DFT results

Compound	Symmetry	Theory	Compression modulus [GPa]
ZrVMo	Imma, no. 74	r2SCAN meta-GGA	166
BaPdAl9	P63/mmc	r2SCAN meta-GGA	75